Computed values

r2SCAN meta-GGA run on MnScB3C (No. 55) finished: site magnetic moment (max.) = 1.33 μ_B, magnetization = 0.00 T, magnitude of the spin polarization at the Fermi level = 0.00 %, energy gain of the FM state over the most stable alternative spin configuration = -13 meV per magnetic atom
r2SCAN+rVV10 run on BiInNbTe5 (P3) (remark: the magnetic order is undecided) finished: net spin moment = 0.14 Bohr magnetons per atom
HSE06 hybrid DFT run on MoAg2K8S8 (No. 13) finished: computed band gap = 1.27 eV
r2SCAN+rVV10 run on Fe2SeS2 (No. 2) finished: atomic volume = 16.7 Å3/atom
r2SCAN+rVV10 run on Cu3Sn2O5 (P21/c) finished: atomic volume = 11.4 Å3/atom
r2SCAN meta-GGA run on Mn6VC3 (No. 186) (remark: the magnetic order is undecided) finished: net spin moment = 0.40 Bohr magnetons per atom
r2SCAN+rVV10 run on Bi3Y3Ca2 (No. 193) (remark: the magnetic order is undecided) finished: net spin moment = 0.19 Bohr magnetons per atom
r2SCAN+rVV10 run on ZrInSbO6 (No. 4) finished: atomic volume = 12.3 Å3/atom
r2SCAN+rVV10 run on Cr2Ni2Se5 (No. 12) finished: atomic volume = 18.1 Å3/atom
r2SCAN+rVV10 run on NbCuCO5 (No. 15) finished: net spin moment = 0.03 Bohr magnetons per atom
r2SCAN+rVV10 run on SnIn2O4 (No. 19) finished: atomic volume = 13.5 Å3/atom
r2SCAN meta-GGA run on MgInSiN3 (P42nm) finished: ρ_calc = 4.59 g/cm3, energy relative to competing phases = 90 meV per atom, atomization energy per atom = 4.71 eV/atom
r2SCAN+rVV10 run on GaGeCO6 (Cmce) finished: formation energy from the elements = -1.64 eV/atom
r2SCAN meta-GGA run on Y2ScZrO5N (R3m) finished: atomic volume = 13.8 Å3/atom
r2SCAN meta-GGA run on HfY3La3SrO12 (No. 1) finished: formation energy from the elements = -3.72 eV/atom
HSE06 hybrid DFT run on CdLaLiTeO6 (No. 146) finished: computed band gap = 4.26 eV